Calculated properties

We ran AM05 on VNbO4 (P21/m) and found that its magnetic moment per atom is 0.32 μB per atom.
When orthorhombic Ti3Co5Al4 (Pmm2) (+1.5% biaxial strain in the (010) plane) is calculated with DFT (r2SCAN) (remark: doubtful), the magnetic moment per atom is 0.17 μB per atom.
We ran DFT (LDA) on monoclinic OsHBr2Cl4 (C2/m) (-3% biaxial strain in the (100) plane) and found that its magnetic moment per atom is 0.37 μB per atom.
When Cr2Ga2S5 (P63/mmc) is calculated with rev-vdW-DF2, the magnetic moment per atom is 0.63 μB per atom.
We ran DFT (r2SCAN) on MnPdPtO6 (P-31c) (spins ferromagnetic) and found that its magnetic moment per atom is 0.33 μB per atom.
When orthorhombic VO2 (Cmcm) (+1.5% biaxial strain in the (001) plane) is calculated with hybrid DFT (HSE06), the magnetic moment per atom is 0.33 μB per atom.
When cubic K2BiRuO6 (Fm-3m) (on the lattice of K2NbRuO6) is calculated with hybrid DFT (HSE06), the magnetic moment per atom is 0.30 μB per atom.
When BaFe2Sb4O14 (C2/c) is calculated with DFT (r2SCAN), the magnetic moment per atom is 0.38 μB per atom.
We ran DFT (r2SCAN) on orthorhombic LiMgLa2Co2Si4 (C222) and found that its magnetic moment per atom is 0.31 μB per atom.
We ran hybrid DFT (HSE06) on tetragonal AgNi2VS4 (P-42m) (+2% biaxial strain in the (001) plane, other dimensions held) and found that its magnetic moment per atom is 0.25 μB per atom.
When tetragonal EuMgBi2 (I4/mmm) is calculated with rev-vdW-DF2+U, the magnetic moment per atom is 1.75 μB per atom.
We ran optPBE-vdW on orthorhombic Gd9ZnGa2 (Cmmm) and found that its magnetic moment per atom is 5.56 μB per atom.